First-principles data

With DFT (r2SCAN), we obtain for Ho₂InNi₂ (Cmmm) (remark: metallic, and in good metals electrons carry most of the heat) a Pugh's ratio B/G of 2.16, a vl of 3.87 km/s, a transverse sound velocity of 2.07 km/s, a Debye sound velocity vD of 2.31 km/s, a Debye temperature θD of 255 K and a minimum phonon thermal conductivity of 0.61 W/m-K.
Calculations on CuS₃Sb (R-3) with r2SCAN+rVV10 yield a Pugh's ratio B/G of 1.99, a vl of 4.07 km/s, a transverse sound velocity of 2.23 km/s, a Debye sound velocity vD of 2.49 km/s, a Debye temperature θD of 270 K and a minimum phonon thermal conductivity of 0.63 W/m-K.
Calculations on GaLaNi₄ (P-6m2) with DFT (r2SCAN) (remark: metallic, and in good metals electrons carry most of the heat) yield a Pugh's ratio B/G of 2.42, a vl of 5.07 km/s, a transverse sound velocity of 2.62 km/s, a Debye sound velocity vD of 2.93 km/s, a Debye temperature θD of 356 K and a minimum phonon thermal conductivity of 0.95 W/m-K.
With DFT (r2SCAN), we obtain for GePd₂SbSr (P4/nmm) (remark: metallic, and in good metals electrons carry most of the heat) a Pugh's ratio B/G of 3.28, a vl of 4.02 km/s, a transverse sound velocity of 1.87 km/s, a Debye sound velocity vD of 2.11 km/s, a Debye temperature θD of 226 K and a minimum phonon thermal conductivity of 0.56 W/m-K.
Calculations on CuNi (C2/m) with DFT (r2SCAN) (remark: metallic, and in good metals electrons carry most of the heat) yield a Pugh's ratio B/G of 2.79, a vl of 5.51 km/s, a transverse sound velocity of 2.72 km/s, a Debye sound velocity vD of 3.05 km/s, a Debye temperature θD of 409 K and a minimum phonon thermal conductivity of 1.2 W/m-K.
With DFT (r2SCAN), we obtain for CoNi2Pt4Cu (P4mm) (remark: metallic, and in good metals electrons carry most of the heat) a Pugh's ratio B/G of 2.42, a vl of 4.70 km/s, a transverse sound velocity of 2.43 km/s, a Debye sound velocity vD of 2.72 km/s, a Debye temperature θD of 342 K and a minimum phonon thermal conductivity of 0.95 W/m-K.
Calculations on AgBiPtS₃ (P2₁2₁2₁) with DFT (r2SCAN) yield a Pugh's ratio B/G of 2.63, a vl of 2.92 km/s, a transverse sound velocity of 1.46 km/s, a Debye sound velocity vD of 1.64 km/s, a Debye temperature θD of 175 K and a minimum phonon thermal conductivity of 0.42 W/m-K.
Calculations on AlCo₆Ti₅ (Immm) with DFT (r2SCAN) (remark: metallic, and in good metals electrons carry most of the heat) yield a Pugh's ratio B/G of 1.67, a vl of 6.74 km/s, a transverse sound velocity of 3.89 km/s, a Debye sound velocity vD of 4.32 km/s, a Debye temperature θD of 546 K and a minimum phonon thermal conductivity of 1.5 W/m-K.
With DFT (r2SCAN), we obtain for Ga₇SnSr₂ (P-4m2) (remark: metallic, and in good metals electrons carry most of the heat) a Pugh's ratio B/G of 2.82, a vl of 3.72 km/s, a transverse sound velocity of 1.82 km/s, a Debye sound velocity vD of 2.05 km/s, a Debye temperature θD of 217 K and a minimum phonon thermal conductivity of 0.52 W/m-K.
Calculations on Mn3FeP4 (Pm) with DFT (r2SCAN) (remark: metallic, and in good metals electrons carry most of the heat) yield a Pugh's ratio B/G of 1.04, a vl of 7.02 km/s, a transverse sound velocity of 4.56 km/s, a Debye sound velocity vD of 5.00 km/s, a Debye temperature θD of 649 K and a minimum phonon thermal conductivity of 1.7 W/m-K.
Calculations on Cl₄Fr₂Hg (I4/mmm) with r2SCAN+rVV10 yield a Pugh's ratio B/G of 4.01, a vl of 2.27 km/s, a transverse sound velocity of 0.98 km/s, a Debye sound velocity vD of 1.11 km/s, a Debye temperature θD of 101 K and a minimum phonon thermal conductivity of 0.22 W/m-K.
With DFT (r2SCAN), we obtain for BaPtSr₂ (Cc) (remark: metallic, and in good metals electrons carry most of the heat) a Pugh's ratio B/G of 1.73, a vl of 2.61 km/s, a transverse sound velocity of 1.49 km/s, a Debye sound velocity vD of 1.66 km/s, a Debye temperature θD of 139 K and a minimum phonon thermal conductivity of 0.25 W/m-K.